DFT results

compound & symmetry & system & theory & remark & result \\
\hline
Ti2N2O & Fmmm & - & AM05 & - & calculated band gap 0.54 eV \\
MgGeN$_{2}$ (magnesium germanium nitride) & No. 160 & +3% (10$\bar{1}$0) biaxial strain & r2SCAN meta-GGA & - & energy relative to the unstrained cell 18.19 meV/atom; mean in-plane stress, positive in tension 7.975 GPa \\
ScPd$_{2}$Cu & No. 123 & - & LDA (VWN) & - & density of states within about 0.2 eV of the Fermi level 0.391 states/eV per atom; mean Fermi velocity 2.529 10⁵ m/s \\
CsZnSb & No. 187 & - & PET-OMat-S+D3(BJ) (machine-learned potential) & - & lowest optical phonon at the zone centre (negative if imaginary) 55.21 cm⁻¹; mean lattice thermal conductivity at 300 K 2.029 W/(m K); lattice thermal conductivity across the c axis at 300 K 2.495 W/(m K); lattice thermal conductivity along the c axis at 300 K 1.098 W/(m K); mean lattice thermal conductivity at 300 K with a single isotope of each element 2.062 W/(m K) \\
InNiBi & F-43m & on the lattice of InNiSb & GGA-PBEsol & - & density of states within about 0.2 eV of the Fermi level 0.376 states/eV per atom; mean Fermi velocity 8.079 10⁵ m/s; largest spin moment on one atom 0.000 μB \\
Ba4Mg4CuAg3 & I4mm & - & HSE12s & - & density of states within about 0.4 eV of the Fermi level 0.704 states/eV per atom; energy of mixing from BaMgCu and BaMgAg in the P4/nmm structure 2.307 meV/atom \\
TlSiS3 & P-31m & +1.5% biaxial strain in the (0001) plane & HSE06+D3(BJ) & - & calculated band gap 0.85 eV \\
Ta2NbRu6Pt3 & C2/m & at 2 GPa & r2SCAN+rVV10+SOC & - & volume 14.5 Å³/atom \\
Mn3Pt2 & P4/mmm & +2% uniaxial strain along [100], other dimensions held & GGA-PBEsol & not the ground state; doubtful & magnetic moment 1.80 μB/atom \\
BaAg$_{2}$Br$_{8}$ & No. 97 & [110] axis strained uniaxially by +2% & SOGGA & - & calculated band gap 0.00 eV \\
Ta2NbGa2 & P4/mbm & - & PET-OMAD-S (machine-learned potential) & - & elastic constant C44 125.3 GPa; Poisson's ratio (Hill average) 0.261; longitudinal speed of sound in a polycrystal 5.083 km/s; transverse speed of sound in a polycrystal 2.890 km/s; elastic Debye temperature 377.5 K \\
BaSrI$_{2}$Cl$_{2}$ & No. 160 & - & AFQMC & - & cohesive energy 3.884 eV/atom \\